First-principles data

Compound	Case	Method	Remark	Result
bare Co(0001)	reaction F* + H* → HF (ligand's removal by adsorbed hydrogen; following HF → F* + H*), 0.84 nm² cell	rev-vdW-DF2//r²SCAN+rVV10	not checked against measurements	E$_{rxn}$ to fully separated products 0.92 eV; ΔE$_{rxn}$ (adsorbed products, before desorption) 0.77 eV; energy cost of desorbing the gaseous product from the surface 0.15 eV
amorphous In-Zn oxide (In:Zn = 5:1)	In atom (bonded to 6 O at 2.11 to 2.19 Å), defect-free, quenched sample 5	LAK on r²SCAN geometries	such values missed their lab check, which had only other elements; a learned potential made the glass	C_Q (e²qQ/h) of ¹¹⁵In 97 MHz
splitting of Al(CH$_3$)* into Al* and CH$_3$* on the Al-terminated (10-11) facet of Ni$_2$Al$_3$	-	harmonic transition-state theory on RPBE//rev-vdW-DF2	the barrier may be too low, as DFT didn't follow the whole path	log10 of the forward rate constant in s⁻¹ at 200 °C 2.3; log10 of the forward rate constant in s⁻¹ at 300 °C 4.0; log10 of the forward rate constant in s⁻¹ at 400 °C 5.2; log10(k$_{rev}$/s⁻¹) at 300 °C, per site at unit coverages 3.5
*IrF$_6$ → *IrF$_5$ + *F on Ir(211) predosed with oxygen to 7.3 atoms nm⁻²	1.09 nm² cell	harmonic transition-state theory on r²SCAN+rVV10//rev-vdW-DF2	the same calculation in rev-vdW-DF2 missed its lab check on clean surfaces' barriers; the layer rearranges into a higher form than its reference, and a lower one may exist; may be too fast, as any rise to the separated fragments isn't counted	log10 of the forward rate constant in s⁻¹ at 200 °C 2.4; log10 of the forward rate constant in s⁻¹ at 300 °C 4.2; log10 of the forward rate constant in s⁻¹ at 400 °C 5.5
hydroxylated monoclinic ZrO2(-111), with 4.5 bridging OH per nm²	O atom (in C11H19O2; bonded to C, and to Zr of the surface; accepting an H bond from O; one of 2 alike) of reacted 2,2,6,6-tetramethyl-3,5-heptanedione (enol) (split into C11H19O2 (on Zr) and H (on O)), coverage 0.56 per nm²	r²SCAN+rVV10	other products may be lower	d(O–C) 1.29 Å; distance from adsorbate O to the bonded surface Zr atom 2.24 Å; H···A contact length of the accepted hydrogen bond (D = O) 1.61 Å; height above the topmost non-hydrogen atom of the adsorbate-free surface 0.9 Å
bare β-Si$_3$N$_4$ (10-10) surface	C atom (bonded to 2 C and N) of intact adsorbed aniline, coverage 0.76 per nm²	HSE06 ΔSCF on r²SCAN+rVV10 geometries	its lab check passed, but had no case like this; at best metastable, as a reacted form is lower; a bond of the surface opens; less sure, as electrons probably drifted into a level that the hole pulls down	BE(C 1s) relative to E$_{vac}$ of the surface prior to adsorption (single-line experimental calibration) 293.12 eV
a-Ta$_3$N$_5$	reaction Ta-N + HBr → Ta-Br + H-N of one molecule with one Ta-N bond, mean over 3 typical bonds	r²SCAN on r²SCAN+rVV10 geometries	the same calculation in r2SCAN+rVV10 missed its lab check on reaction energies; a learned potential made the glass; the search is unsure in glasses with a metal; many such bonds gave no path; at some sites the attacked bond doesn't fully break; the energy may include a settling of the glass; at some sites the energy may include a settling of the glass	E(product) − E(empty glass) − E(free molecule) 2.71 eV
one hafnium atom on an unsupported 1T-HfSe$_2$ monolayer with two selenium vacancies, one on each side, at the closest possible distance	-	HSE06+rVV10 on r²SCAN+rVV10 geometries	not checked against measurements; the empty opening is metastable	ΔE‡ for passage through the sheet, relative to the landing site 1.25 eV